Simulation summary

DFT (PBEsol) gives a (010) thin film of AgAlTe2 (film thickness ~9 Å, {110}-oriented with respect to the parent cubic axes, S in place of the outermost Te) an electron affinity of 4.39 eV.
vdW-DF3-opt2 predicts that the (11-20) LaYCu2O4 surface (P-3m1) (9.2 Å slab) has an electron affinity of 2.11 eV.
DFT (r2SCAN) predicts that an isolated sheet of CaPb2Br6 has an electron affinity of 3.70 eV.
hybrid DFT (HSE06) gives the (010) Ba3Cu2O5 surface (Immm) (4.0 Å slab) an electron affinity of 2.91 eV.
hybrid DFT (HSE06) gives the (11-20) K5AuP2 surface (R-3m) (13.9 Å slab) an electron affinity of 1.94 eV.
rMS-RPBEl predicts that the (11-20) Ga4BP5 surface (R3m) (3.7 Å slab) has an electron affinity of 3.61 eV.
hybrid DFT (HSE06) gives the (001) surface of Ca2PN3 (Cmce) (16.8 Å film) an electron affinity of 1.22 eV.
DFT (PBEsol) predicts that the (11-20) Cd2Zn2S3Se surface (R3m) (8.0 Å slab) has an electron affinity of 4.12 eV.
DFT (r2SCAN) predicts that the (010) CuBiO2 surface (C2/m) (3.6 Å slab) has an electron affinity of 2.91 eV.
HSE06+D3 predicts that an isolated sheet of PtSe2 (R-3m) (3L) has an electron affinity of 4.37 eV.
DFT (r2SCAN) gives the (100) surface of BaMg2O3 (Immm) (5.3 Å film) an electron affinity of 1.68 eV.
DFT (r2SCAN) gives the (100) surface of In2GaAl2As5 (C2) (18.5 Å film) an electron affinity of 3.56 eV.